Calculated properties

Cs3W5S10F3 (P-1, No. 2); r²SCAN+rVV10, under hydrostatic pressure; bulk modulus under hydrostatic pressure 21 GPa